Relaxed structures from a DFT study of Au at the coincidence interface of Mo(110) with N-terminated TiN(111)

They can include metastable forms and reference structures, such as a clean host or a free molecule. Learned potentials proposed many of the starting structures, and made any amorphous part.

A periodic cell (AuMo82N52Ti39), relaxed in r2SCAN with the first 40 atoms held:
174
Lattice="7.2762 2.5725 0 -1.819 12.8626 0 -0.2757 -3.5504 21.373" pbc="T T T"
Ti 0.015 -1.74 17.378
Ti 2.944 -1.738 17.407
Ti 1.447 0.794 17.412
Ti 4.363 0.821 17.388
Ti 2.827 3.326 17.446
Ti 5.783 3.336 17.439
Ti 4.052 11.103 17.44
Ti -0.108 3.313 17.484
Ti 4.223 5.902 17.507
Ti -0.28 8.522 17.497
Ti 1.272 5.947 17.57
Ti 2.655 8.497 17.606
Ti 5.615 8.504 17.551
N -0.018 -0.075 18.58
N 2.939 -0.001 18.638
N 1.364 2.379 18.619
N 4.292 2.438 18.578
N 1.493 -2.5 18.743
N 5.896 0.07 18.739
N 2.763 4.922 18.721
N 5.657 4.893 18.734
N -0.099 4.889 18.769
N 4.308 7.502 18.804
N 2.532 10.395 18.79
N 5.403 10.395 18.83
N 1.118 7.726 18.938
Mo 1.327 3.854 20.045
Mo 0.167 -1.526 20.117
Mo 2.932 -1.48 20.129
Mo 4.039 3.883 20.07
Mo 5.771 6.43 20.092
Mo 2.882 6.502 20.074
Mo -0.609 1.146 20.228
Mo 2.06 1.147 20.243
Mo 4.737 1.131 20.185
Mo -0.511 8.806 20.2
Mo 3.935 11.397 20.162
Mo 0.17 6.25 20.304
Mo 4.79 8.903 20.287
Mo 2.164 9.014 20.381
Mo 1.46 3.439 1.005
Mo 4.174 3.441 1.036
Mo 6.899 3.437 1.049
Mo 5.992 6.034 0.965
Mo 0.529 6.054 1.003
Mo 3.246 6.051 0.971
Mo 2.365 8.614 1.017
Mo 5.075 8.633 1.016
Mo 2.335 0.887 1.081
Mo -0.387 8.59 1.102
Mo -1.297 11.181 1.113
Mo 1.442 11.163 1.127
Mo 4.173 11.154 1.106
Mo 3.262 13.768 1.145
Mo 0.486 2.177 3.271
Mo 3.214 2.172 3.286
Mo 5.952 2.174 3.308
Mo -0.368 4.733 3.264
Mo 2.337 4.74 3.258
Mo 5.051 4.745 3.258
Mo 1.458 7.304 3.279
Mo 4.179 7.308 3.256
Mo 0.528 9.87 3.317
Mo 3.264 9.871 3.303
Mo 6 9.869 3.287
Mo -0.411 12.446 3.295
Mo 2.331 12.449 3.319
Mo 5.056 12.453 3.342
Mo 2.279 0.838 5.447
Mo 1.445 3.434 5.527
Mo 4.15 3.47 5.493
Mo 6.868 3.45 5.494
Mo 0.523 6.014 5.498
Mo 3.25 6.022 5.504
Mo 5.965 6.029 5.487
Mo -0.392 8.582 5.515
Mo 2.344 8.583 5.506
Mo 5.074 8.589 5.493
Mo -1.318 11.147 5.515
Mo 1.415 11.142 5.512
Mo 4.158 11.145 5.51
Mo 3.194 13.737 5.538
Mo 1.386 -0.419 7.732
Mo 5.97 2.127 7.708
Mo 0.377 2.152 7.718
Mo 5.049 4.722 7.734
Mo -0.352 4.776 7.708
Mo 1.467 7.34 7.736
Mo 4.204 7.33 7.732
Mo 2.328 12.339 7.728
Au 3.163 2.046 7.772
Mo 2.353 4.801 7.769
Mo -1.265 7.304 7.752
Mo 3.269 9.841 7.759
Mo 0.496 9.851 7.765
Mo 5.029 12.423 7.759
Mo 4.629 0.797 10.001
Mo 5.575 8.445 10.047
Mo -0.213 8.457 10.036
Mo 4.191 11.035 10.027
Mo -1.58 11.062 10.019
Mo 1.303 11.062 10.013
Mo 1.566 0.773 10.085
Mo -0.101 3.32 10.055
Mo 5.88 3.302 10.072
Mo 2.847 3.434 10.096
Mo 1.211 5.89 10.06
Mo 4.203 5.884 10.091
Mo 2.675 8.451 10.051
N 3.067 -0.054 11.269
N 0.085 -0.049 11.301
N 4.376 2.538 11.293
N 1.392 2.553 11.318
N 5.717 5.104 11.329
N -0.184 10.197 11.315
N 2.708 10.188 11.323
N 5.61 10.175 11.341
N 4.168 12.783 11.295
N -0.213 5.073 11.352
N 2.727 5.113 11.361
N 1.233 7.616 11.353
N 4.144 7.628 11.361
Ti 1.536 -0.92 12.513
Ti 2.914 1.673 12.516
Ti 5.86 1.669 12.514
Ti 2.644 11.929 12.529
Ti -0.05 1.692 12.562
Ti 1.331 4.228 12.587
Ti 4.274 4.245 12.555
Ti -0.194 6.776 12.619
Ti 2.733 6.783 12.63
Ti 5.662 6.798 12.607
Ti -1.701 9.345 12.563
Ti 1.232 9.343 12.596
Ti 4.153 9.349 12.606
N 0.072 -1.79 13.73
N 1.469 0.79 13.714
N 4.409 0.79 13.713
N 5.789 3.364 13.731
N -0.112 3.372 13.788
N 2.84 3.364 13.754
N 1.277 5.932 13.817
N 4.219 5.934 13.806
N -0.23 8.49 13.798
N 2.695 8.489 13.815
N 5.621 8.501 13.821
N 1.185 11.067 13.753
N 4.117 11.062 13.775
Ti 0.018 -0.076 14.975
Ti 2.955 -0.082 14.977
Ti 5.883 -0.09 14.998
Ti 1.389 2.482 14.983
Ti 4.344 2.498 14.978
Ti 2.769 5.056 15.034
Ti 5.716 5.056 15.007
Ti -0.28 10.202 15.023
Ti 2.658 10.2 15.046
Ti -0.168 5.054 15.074
Ti 1.242 7.633 15.102
Ti 4.17 7.636 15.095
Ti 5.594 10.206 15.071
N 1.488 -0.923 16.183
N 4.421 -0.922 16.215
N -0.062 1.633 16.208
N 2.886 1.642 16.18
N 5.826 1.648 16.173
N 4.271 4.203 16.238
N -1.738 9.36 16.249
N 1.322 4.207 16.283
N -0.208 6.772 16.34
N 2.724 6.775 16.343
N 5.663 6.77 16.307
N 4.126 9.345 16.337
N 1.207 9.351 16.303

A periodic cell (AuMo82N52Ti39), relaxed in r2SCAN with the first 40 atoms held:
174
Lattice="7.2762 2.5725 0 -1.819 12.8626 0 -0.2757 -3.5504 21.373" pbc="T T T"
Ti 0.015 -1.74 17.378
Ti 2.944 -1.738 17.407
Ti 1.447 0.794 17.412
Ti 4.363 0.821 17.388
Ti 2.827 3.326 17.446
Ti 5.783 3.336 17.439
Ti 4.052 11.103 17.44
Ti -0.108 3.313 17.484
Ti 4.223 5.902 17.507
Ti -0.28 8.522 17.497
Ti 1.272 5.947 17.57
Ti 2.655 8.497 17.606
Ti 5.615 8.504 17.551
N -0.018 -0.075 18.58
N 2.939 -0.001 18.638
N 1.364 2.379 18.619
N 4.292 2.438 18.578
N 1.493 -2.5 18.743
N 5.896 0.07 18.739
N 2.763 4.922 18.721
N 5.657 4.893 18.734
N -0.099 4.889 18.769
N 4.308 7.502 18.804
N 2.532 10.395 18.79
N 5.403 10.395 18.83
N 1.118 7.726 18.938
Mo 1.327 3.854 20.045
Mo 0.167 -1.526 20.117
Mo 2.932 -1.48 20.129
Mo 4.039 3.883 20.07
Mo 5.771 6.43 20.092
Mo 2.882 6.502 20.074
Mo -0.609 1.146 20.228
Mo 2.06 1.147 20.243
Mo 4.737 1.131 20.185
Mo -0.511 8.806 20.2
Mo 3.935 11.397 20.162
Mo 0.17 6.25 20.304
Mo 4.79 8.903 20.287
Mo 2.164 9.014 20.381
Mo 1.474 3.439 1.005
Mo 4.187 3.442 1.035
Mo 6.912 3.438 1.05
Mo 6.007 6.029 0.97
Mo 0.54 6.051 1.006
Mo 3.262 6.051 0.967
Mo 2.376 8.614 1.018
Mo 5.089 8.632 1.013
Mo 2.35 0.882 1.08
Mo -0.368 8.586 1.097
Mo -1.28 11.181 1.115
Mo 1.453 11.16 1.122
Mo 4.188 11.155 1.107
Mo 3.276 13.771 1.148
Mo 0.523 2.177 3.268
Mo 3.239 2.179 3.291
Mo 5.979 2.173 3.296
Mo -0.35 4.739 3.252
Mo 2.375 4.737 3.265
Mo 5.076 4.741 3.272
Mo 1.488 7.304 3.272
Mo 4.209 7.309 3.258
Mo 0.543 9.877 3.325
Mo 3.291 9.873 3.302
Mo 6.025 9.869 3.29
Mo 2.351 12.445 3.307
Mo 5.096 12.446 3.325
Mo -0.382 12.457 3.314
Mo 2.357 0.875 5.502
Mo 4.208 3.439 5.527
Mo 1.452 3.462 5.487
Mo 6.917 3.467 5.501
Mo 0.563 6.02 5.492
Mo 3.288 6.02 5.503
Mo 6.013 6.026 5.5
Mo -0.345 8.576 5.505
Mo 2.378 8.584 5.5
Mo 5.11 8.59 5.497
Mo 1.454 11.145 5.516
Mo 4.189 11.145 5.511
Mo -1.309 11.161 5.536
Mo 3.226 13.695 5.455
Mo 1.467 -0.457 7.718
Mo 0.531 2.137 7.726
Mo 3.147 2.137 7.709
Mo -0.294 4.771 7.722
Mo 2.424 4.777 7.719
Mo -1.214 7.284 7.75
Mo 1.52 7.322 7.738
Mo 4.246 7.353 7.722
Mo 5.122 12.345 7.74
Mo 2.353 12.445 7.745
Au 5.943 2.045 7.774
Mo 5.122 4.8 7.78
Mo 0.553 9.857 7.76
Mo 3.294 9.862 7.762
Mo -0.206 8.46 10.03
Mo 2.67 8.453 10.037
Mo -1.575 11.083 9.997
Mo 1.31 11.059 10.018
Mo 4.188 11.054 10.018
Mo 1.54 0.747 10.065
Mo 4.48 0.78 10.085
Mo -0.142 3.321 10.085
Mo 2.85 3.323 10.058
Mo 5.804 3.44 10.106
Mo 1.211 5.885 10.053
Mo 4.134 5.902 10.065
Mo 5.568 8.455 10.051
N 3.008 -0.061 11.305
N 0.047 -0.043 11.293
N 1.378 2.543 11.315
N 4.343 2.555 11.315
N 2.71 5.09 11.347
N 5.659 5.127 11.348
N 1.23 7.612 11.348
N -0.208 10.205 11.301
N 2.709 10.187 11.32
N 5.606 10.187 11.332
N 4.158 12.794 11.279
N -0.221 5.073 11.356
N 4.135 7.631 11.355
Ti 1.514 -0.91 12.519
Ti -0.069 1.679 12.535
Ti 2.883 1.691 12.543
Ti 5.848 1.657 12.511
Ti 2.636 11.929 12.519
Ti 1.311 4.243 12.592
Ti 4.26 4.239 12.575
Ti -0.208 6.782 12.615
Ti 2.722 6.788 12.618
Ti 5.651 6.785 12.617
Ti -1.72 9.348 12.555
Ti 1.214 9.349 12.584
Ti 4.144 9.347 12.605
N 0.06 -1.787 13.725
N 1.449 0.791 13.721
N 4.396 0.79 13.714
N 5.775 3.363 13.733
N 1.175 11.068 13.75
N -0.124 3.367 13.788
N 2.82 3.369 13.764
N 1.266 5.938 13.816
N 4.203 5.938 13.808
N -0.24 8.492 13.793
N 2.683 8.494 13.811
N 5.612 8.5 13.815
N 4.103 11.063 13.772
Ti 0.002 -0.073 14.975
Ti 2.95 -0.086 14.98
Ti 5.875 -0.087 14.993
Ti 1.373 2.484 14.988
Ti 4.331 2.499 14.985
Ti 2.758 5.057 15.037
Ti 5.705 5.059 15.007
Ti -0.29 10.201 15.019
Ti 2.651 10.199 15.049
Ti -0.177 5.06 15.074
Ti 1.236 7.633 15.097
Ti 4.161 7.639 15.095
Ti 5.589 10.207 15.07
N 1.482 -0.923 16.182
N 4.418 -0.923 16.214
N -0.07 1.633 16.209
N 2.877 1.64 16.181
N 5.82 1.647 16.174
N 4.267 4.205 16.24
N -1.743 9.36 16.248
N 1.316 4.206 16.283
N -0.211 6.774 16.34
N 2.719 6.776 16.342
N 5.658 6.774 16.308
N 4.123 9.347 16.336
N 1.201 9.352 16.299

A periodic cell (AuMo82N52Ti39), relaxed in r2SCAN with the first 40 atoms held:
174
Lattice="7.2762 2.5725 0 -1.819 12.8626 0 -0.2757 -3.5504 21.373" pbc="T T T"
Ti 0.015 -1.74 17.378
Ti 2.944 -1.738 17.407
Ti 1.447 0.794 17.412
Ti 4.363 0.821 17.388
Ti 2.827 3.326 17.446
Ti 5.783 3.336 17.439
Ti 4.052 11.103 17.44
Ti -0.108 3.313 17.484
Ti 4.223 5.902 17.507
Ti -0.28 8.522 17.497
Ti 1.272 5.947 17.57
Ti 2.655 8.497 17.606
Ti 5.615 8.504 17.551
N -0.018 -0.075 18.58
N 2.939 -0.001 18.638
N 1.364 2.379 18.619
N 4.292 2.438 18.578
N 1.493 -2.5 18.743
N 5.896 0.07 18.739
N 2.763 4.922 18.721
N 5.657 4.893 18.734
N -0.099 4.889 18.769
N 4.308 7.502 18.804
N 2.532 10.395 18.79
N 5.403 10.395 18.83
N 1.118 7.726 18.938
Mo 1.327 3.854 20.045
Mo 0.167 -1.526 20.117
Mo 2.932 -1.48 20.129
Mo 4.039 3.883 20.07
Mo 5.771 6.43 20.092
Mo 2.882 6.502 20.074
Mo -0.609 1.146 20.228
Mo 2.06 1.147 20.243
Mo 4.737 1.131 20.185
Mo -0.511 8.806 20.2
Mo 3.935 11.397 20.162
Mo 0.17 6.25 20.304
Mo 4.79 8.903 20.287
Mo 2.164 9.014 20.381
Mo 1.481 3.435 1.009
Mo 4.194 3.444 1.034
Mo 6.917 3.44 1.046
Mo 3.267 6.05 0.97
Mo 6.013 6.031 0.966
Mo 0.545 6.052 1.002
Mo 2.385 8.614 1.013
Mo 5.092 8.634 1.014
Mo 2.355 0.884 1.082
Mo -0.362 8.587 1.099
Mo -1.273 11.184 1.12
Mo 1.46 11.161 1.122
Mo 4.191 11.156 1.105
Mo 3.282 13.769 1.147
Mo 0.528 2.174 3.28
Mo 3.26 2.179 3.285
Mo 5.989 2.18 3.301
Mo -0.336 4.74 3.252
Mo 2.378 4.745 3.251
Mo 5.1 4.738 3.279
Mo 1.497 7.306 3.274
Mo 4.222 7.312 3.252
Mo 0.57 9.871 3.31
Mo 3.292 9.878 3.31
Mo 6.036 9.874 3.29
Mo 5.1 12.439 3.314
Mo -0.373 12.456 3.301
Mo 2.367 12.457 3.325
Mo 2.388 0.896 5.491
Mo 6.95 3.436 5.542
Mo 1.475 3.46 5.491
Mo 4.197 3.467 5.487
Mo 0.577 6.025 5.492
Mo 3.307 6.025 5.496
Mo 6.03 6.026 5.5
Mo -0.334 8.58 5.512
Mo 2.403 8.581 5.493
Mo 5.124 8.591 5.491
Mo -1.3 11.127 5.457
Mo 4.206 11.149 5.515
Mo 1.444 11.159 5.534
Mo 3.284 13.733 5.509
Mo 3.24 2.106 7.702
Mo 5.885 2.135 7.721
Mo -0.278 4.797 7.709
Mo 2.455 4.779 7.722
Mo 5.157 4.771 7.738
Mo 1.548 7.306 7.735
Mo 4.274 7.341 7.723
Mo 2.401 12.396 7.733
Au 1.425 -0.508 7.764
Mo 0.568 2.228 7.776
Mo -1.209 7.309 7.755
Mo 0.618 9.786 7.752
Mo 3.332 9.868 7.759
Mo 5.118 12.455 7.758
Mo 4.502 0.763 10.05
Mo 5.559 8.45 10.038
Mo -0.211 8.475 10.025
Mo 2.674 8.454 10.033
Mo 4.194 11.044 10.02
Mo 1.302 11.07 10.008
Mo 1.507 0.864 10.12
Mo -0.195 3.334 10.068
Mo 2.817 3.324 10.069
Mo 5.826 3.325 10.074
Mo 1.201 5.89 10.055
Mo 4.142 5.893 10.062
Mo -1.705 11.067 10.082
N 3.005 -0.055 11.289
N 0.035 -0.028 11.316
N 4.332 2.547 11.301
N 1.336 2.567 11.332
N 2.707 5.087 11.346
N 5.647 5.108 11.339
N 1.226 7.618 11.341
N -0.214 10.207 11.3
N 2.689 10.196 11.307
N 5.605 10.182 11.331
N 4.116 12.777 11.318
N -0.232 5.077 11.353
N 4.132 7.625 11.352
Ti 1.51 -0.922 12.516
Ti 2.872 1.678 12.515
Ti 5.83 1.673 12.524
Ti -1.718 9.35 12.546
Ti 2.623 11.939 12.534
Ti -0.08 1.678 12.559
Ti 1.306 4.226 12.595
Ti 4.246 4.254 12.581
Ti -0.213 6.779 12.616
Ti 2.711 6.793 12.615
Ti 5.642 6.794 12.612
Ti 1.205 9.347 12.583
Ti 4.133 9.351 12.597
N 0.053 -1.788 13.728
N 1.442 0.791 13.721
N 4.386 0.793 13.72
N 5.763 3.365 13.74
N 1.168 11.07 13.746
N -0.134 3.369 13.789
N 2.814 3.366 13.765
N 1.262 5.935 13.81
N 4.196 5.942 13.808
N -0.248 8.491 13.794
N 2.677 8.494 13.81
N 5.604 8.505 13.815
N 4.1 11.063 13.772
Ti -0.005 -0.072 14.979
Ti 2.94 -0.082 14.982
Ti 5.874 -0.092 14.999
Ti 1.369 2.488 14.988
Ti 4.323 2.498 14.987
Ti 2.753 5.064 15.039
Ti 5.698 5.06 15.01
Ti -0.291 10.203 15.016
Ti 2.643 10.199 15.047
Ti -0.182 5.059 15.072
Ti 1.234 7.633 15.099
Ti 4.157 7.637 15.089
Ti 5.584 10.204 15.073
N 1.478 -0.923 16.183
N 4.414 -0.924 16.214
N -0.072 1.635 16.211
N 2.873 1.641 16.182
N 5.815 1.646 16.174
N 4.262 4.204 16.239
N -1.744 9.359 16.249
N 1.313 4.21 16.285
N -0.213 6.775 16.339
N 2.719 6.777 16.343
N 5.655 6.775 16.308
N 4.12 9.346 16.333
N 1.198 9.352 16.301

A periodic cell (AuMo82N52Ti39), relaxed in r2SCAN with the first 40 atoms held:
174
Lattice="7.2762 2.5725 0 -1.819 12.8626 0 -0.2757 -3.5504 21.373" pbc="T T T"
Ti 0.015 -1.74 17.378
Ti 2.944 -1.738 17.407
Ti 1.447 0.794 17.412
Ti 4.363 0.821 17.388
Ti 2.827 3.326 17.446
Ti 5.783 3.336 17.439
Ti 4.052 11.103 17.44
Ti -0.108 3.313 17.484
Ti 4.223 5.902 17.507
Ti -0.28 8.522 17.497
Ti 1.272 5.947 17.57
Ti 2.655 8.497 17.606
Ti 5.615 8.504 17.551
N -0.018 -0.075 18.58
N 2.939 -0.001 18.638
N 1.364 2.379 18.619
N 4.292 2.438 18.578
N 1.493 -2.5 18.743
N 5.896 0.07 18.739
N 2.763 4.922 18.721
N 5.657 4.893 18.734
N -0.099 4.889 18.769
N 4.308 7.502 18.804
N 2.532 10.395 18.79
N 5.403 10.395 18.83
N 1.118 7.726 18.938
Mo 1.327 3.854 20.045
Mo 0.167 -1.526 20.117
Mo 2.932 -1.48 20.129
Mo 4.039 3.883 20.07
Mo 5.771 6.43 20.092
Mo 2.882 6.502 20.074
Mo -0.609 1.146 20.228
Mo 2.06 1.147 20.243
Mo 4.737 1.131 20.185
Mo -0.511 8.806 20.2
Mo 3.935 11.397 20.162
Mo 0.17 6.25 20.304
Mo 4.79 8.903 20.287
Mo 2.164 9.014 20.381
Mo 1.45 3.436 1.006
Mo 4.165 3.441 1.037
Mo 6.888 3.442 1.049
Mo 5.983 6.035 0.967
Mo 0.514 6.056 1.007
Mo 3.236 6.054 0.967
Mo 2.356 8.616 1.02
Mo 5.065 8.636 1.012
Mo 2.325 0.884 1.077
Mo -0.394 8.59 1.101
Mo -1.306 11.184 1.119
Mo 1.431 11.162 1.125
Mo 4.158 11.159 1.11
Mo 3.247 13.769 1.145
Mo 2.319 4.747 3.243
Mo 0.471 2.173 3.267
Mo 3.195 2.175 3.298
Mo 5.933 2.167 3.291
Mo -0.399 4.737 3.256
Mo 5.025 4.748 3.263
Mo 1.435 7.304 3.276
Mo 4.168 7.304 3.268
Mo 0.507 9.871 3.317
Mo 3.245 9.873 3.301
Mo 5.977 9.871 3.292
Mo 5.046 12.448 3.333
Mo -0.423 12.453 3.305
Mo 2.296 12.46 3.334
Mo 6.805 3.416 5.447
Mo 2.253 0.882 5.536
Mo 1.396 3.468 5.491
Mo 4.112 3.457 5.482
Mo 0.495 6.019 5.498
Mo 3.21 6.024 5.491
Mo 5.968 6.004 5.527
Mo -0.419 8.583 5.518
Mo 2.315 8.586 5.501
Mo 5.041 8.586 5.497
Mo -1.348 11.143 5.509
Mo 1.393 11.145 5.512
Mo 4.118 11.153 5.518
Mo 3.197 13.724 5.516
Mo 1.364 -0.526 7.713
Mo 3.23 2.143 7.707
Mo 5.892 2.159 7.719
Mo 2.295 4.729 7.737
Mo -0.413 4.804 7.749
Mo 4.902 4.754 7.734
Mo -1.312 7.322 7.749
Mo 1.434 7.319 7.739
Mo 4.156 7.337 7.714
Au 0.419 2.068 7.766
Mo 0.478 9.832 7.765
Mo 3.226 9.862 7.761
Mo 2.24 12.418 7.753
Mo 4.981 12.414 7.764
Mo 1.696 0.779 10.02
Mo 4.596 0.765 10.037
Mo -0.213 8.449 10.046
Mo 2.675 8.439 10.042
Mo 1.308 11.042 10.025
Mo 4.182 11.034 10.034
Mo -1.588 11.062 10.009
Mo 2.929 3.285 10.084
Mo 5.906 3.333 10.085
Mo -0.123 3.416 10.081
Mo 1.273 5.87 10.086
Mo 4.225 5.885 10.065
Mo 5.574 8.444 10.055
N 3.07 -0.074 11.299
N 0.13 -0.045 11.269
N 1.414 2.543 11.296
N 4.423 2.531 11.303
N 2.774 5.088 11.346
N 5.721 5.112 11.329
N -0.189 10.195 11.313
N 2.712 10.172 11.332
N 5.611 10.174 11.346
N 4.193 12.779 11.303
N -0.199 5.09 11.367
N 1.237 7.613 11.36
N 4.147 7.628 11.356
Ti 1.545 -0.916 12.514
Ti -0.022 1.673 12.53
Ti 2.917 1.683 12.52
Ti 5.881 1.658 12.518
Ti 2.664 11.922 12.538
Ti 1.34 4.233 12.575
Ti 4.289 4.255 12.579
Ti -0.19 6.772 12.633
Ti 2.737 6.789 12.615
Ti 5.677 6.785 12.601
Ti -1.686 9.338 12.575
Ti 1.237 9.343 12.596
Ti 4.162 9.342 12.611
N 0.083 -1.792 13.733
N 1.478 0.789 13.714
N 4.418 0.787 13.718
N 5.807 3.364 13.726
N -0.098 3.364 13.778
N 2.849 3.363 13.752
N 1.288 5.927 13.816
N 4.227 5.938 13.806
N -0.221 8.484 13.802
N 2.7 8.488 13.82
N 5.628 8.493 13.822
N 1.196 11.064 13.755
N 4.124 11.059 13.78
Ti 0.022 -0.075 14.972
Ti 2.962 -0.086 14.981
Ti 5.888 -0.089 15.002
Ti 1.399 2.482 14.979
Ti 4.357 2.497 14.98
Ti 2.778 5.052 15.034
Ti 5.729 5.051 15.004
Ti -0.276 10.2 15.021
Ti -0.16 5.054 15.071
Ti 1.248 7.629 15.101
Ti 4.177 7.631 15.096
Ti 2.663 10.197 15.052
Ti 5.596 10.206 15.074
N 1.492 -0.922 16.184
N 4.425 -0.923 16.216
N -0.055 1.633 16.207
N 2.89 1.641 16.179
N 5.831 1.648 16.174
N 4.277 4.204 16.238
N 1.325 4.204 16.282
N -0.205 6.771 16.342
N 2.727 6.772 16.342
N 5.667 6.769 16.307
N 1.208 9.35 16.303
N 4.129 9.343 16.338
N -1.734 9.359 16.252

A periodic cell (AuMo82N52Ti39), relaxed in r2SCAN with the first 40 atoms held:
174
Lattice="7.2762 2.5725 0 -1.819 12.8626 0 -0.2757 -3.5504 21.373" pbc="T T T"
Ti 0.015 -1.74 17.378
Ti 2.944 -1.738 17.407
Ti 1.447 0.794 17.412
Ti 4.363 0.821 17.388
Ti 2.827 3.326 17.446
Ti 5.783 3.336 17.439
Ti 4.052 11.103 17.44
Ti -0.108 3.313 17.484
Ti 4.223 5.902 17.507
Ti -0.28 8.522 17.497
Ti 1.272 5.947 17.57
Ti 2.655 8.497 17.606
Ti 5.615 8.504 17.551
N -0.018 -0.075 18.58
N 2.939 -0.001 18.638
N 1.364 2.379 18.619
N 4.292 2.438 18.578
N 1.493 -2.5 18.743
N 5.896 0.07 18.739
N 2.763 4.922 18.721
N 5.657 4.893 18.734
N -0.099 4.889 18.769
N 4.308 7.502 18.804
N 2.532 10.395 18.79
N 5.403 10.395 18.83
N 1.118 7.726 18.938
Mo 1.327 3.854 20.045
Mo 0.167 -1.526 20.117
Mo 2.932 -1.48 20.129
Mo 4.039 3.883 20.07
Mo 5.771 6.43 20.092
Mo 2.882 6.502 20.074
Mo -0.609 1.146 20.228
Mo 2.06 1.147 20.243
Mo 4.737 1.131 20.185
Mo -0.511 8.806 20.2
Mo 3.935 11.397 20.162
Mo 0.17 6.25 20.304
Mo 4.79 8.903 20.287
Mo 2.164 9.014 20.381
Mo 1.473 3.449 1.008
Mo 4.185 3.453 1.033
Mo 6.909 3.453 1.048
Mo 6.005 6.043 0.972
Mo 0.537 6.063 1.006
Mo 3.258 6.063 0.972
Mo 2.377 8.627 1.017
Mo 5.085 8.646 1.013
Mo 2.343 0.9 1.077
Mo -0.374 8.599 1.101
Mo -1.282 11.196 1.116
Mo 1.453 11.174 1.127
Mo 4.183 11.169 1.105
Mo 3.27 13.784 1.146
Mo -0.346 4.766 3.25
Mo 0.525 2.206 3.283
Mo 3.237 2.208 3.306
Mo 5.983 2.201 3.298
Mo 2.37 4.768 3.256
Mo 5.077 4.767 3.26
Mo 1.483 7.333 3.269
Mo 4.205 7.331 3.266
Mo 0.548 9.891 3.317
Mo 3.288 9.89 3.313
Mo 6.013 9.893 3.286
Mo -0.384 12.48 3.302
Mo 2.347 12.478 3.316
Mo 5.083 12.473 3.327
Mo 2.362 0.907 5.506
Mo 1.443 3.517 5.542
Mo 4.198 3.5 5.484
Mo 6.918 3.487 5.489
Mo 0.572 6.078 5.457
Mo 3.294 6.053 5.509
Mo 6.011 6.054 5.504
Mo -0.377 8.617 5.508
Mo 2.36 8.608 5.513
Mo 5.115 8.613 5.513
Mo -1.288 11.176 5.505
Mo 1.433 11.178 5.507
Mo 4.161 11.184 5.508
Mo 3.259 13.758 5.505
Mo 1.401 -0.442 7.718
Mo 3.307 2.206 7.715
Mo 5.978 2.171 7.691
Mo 2.564 4.825 7.736
Mo 5.247 4.86 7.746
Mo 1.438 7.299 7.745
Mo 4.208 7.396 7.739
Mo 5.938 9.956 7.742
Mo 2.287 12.434 7.741
Mo 0.669 2.166 7.763
Au -0.238 4.843 7.841
Mo 0.503 9.856 7.762
Mo 3.233 9.874 7.755
Mo 5.015 12.453 7.759
Mo 4.561 0.771 10.039
Mo -0.21 8.436 10.035
Mo 2.662 8.44 10.027
Mo 5.57 8.453 10.016
Mo 1.292 11.041 10.018
Mo 4.162 11.043 10.033
Mo -1.613 11.064 10.028
Mo 1.57 0.742 10.065
Mo -0.149 3.269 10.079
Mo 2.809 3.301 10.072
Mo 5.822 3.291 10.066
Mo 1.267 5.877 10.077
Mo 4.185 5.888 10.07
N 3.04 -0.069 11.287
N 0.054 -0.044 11.291
N 1.352 2.518 11.329
N 4.336 2.531 11.309
N -0.216 5.062 11.344
N 5.682 5.076 11.339
N 1.232 7.597 11.344
N 4.15 7.626 11.333
N -0.201 10.186 11.309
N 2.696 10.168 11.323
N 5.597 10.158 11.324
N 4.159 12.777 11.299
N 2.739 5.063 11.355
Ti 1.515 -0.935 12.514
Ti 2.889 1.668 12.542
Ti 5.843 1.651 12.512
Ti 2.636 11.92 12.532
Ti -0.07 1.667 12.571
Ti 1.3 4.232 12.581
Ti 4.259 4.238 12.584
Ti -0.202 6.753 12.605
Ti 2.727 6.777 12.614
Ti 5.656 6.788 12.599
Ti -1.708 9.327 12.56
Ti 1.224 9.334 12.592
Ti 4.147 9.336 12.598
N 0.063 -1.801 13.729
N 1.451 0.774 13.722
N 4.395 0.779 13.72
N 5.773 3.348 13.738
N 1.177 11.056 13.749
N -0.123 3.36 13.787
N 2.822 3.357 13.759
N 1.273 5.926 13.811
N 4.211 5.933 13.805
N -0.237 8.477 13.792
N 2.689 8.481 13.811
N 5.614 8.492 13.814
N 4.109 11.051 13.772
Ti 0.003 -0.081 14.977
Ti 2.946 -0.093 14.981
Ti 5.876 -0.097 14.995
Ti 1.379 2.476 14.986
Ti 4.337 2.489 14.986
Ti 2.762 5.047 15.031
Ti 5.707 5.051 15.005
Ti -0.284 10.195 15.023
Ti 2.654 10.191 15.045
Ti -0.173 5.047 15.067
Ti 1.237 7.626 15.095
Ti 4.164 7.628 15.09
Ti 5.59 10.199 15.071
N 1.482 -0.928 16.184
N 4.418 -0.927 16.214
N -0.067 1.63 16.209
N 2.88 1.636 16.181
N 5.822 1.641 16.177
N 4.267 4.201 16.239
N -1.742 9.356 16.247
N 1.317 4.204 16.283
N -0.21 6.769 16.339
N 2.721 6.77 16.34
N 5.659 6.769 16.307
N 1.204 9.347 16.3
N 4.124 9.341 16.335
